Calculated properties

[r²SCAN+U] tetragonal chromium(IV) oxide (CrO2) [I4/m, No. 87], element: Li: calculated band gap after filling with lithium = 0.00 eV
[r2SCAN meta-GGA] tetragonal Cu2IO6 [P42/mnm, No. 136], element: Li: calculated band gap after filling with lithium = 0.56 eV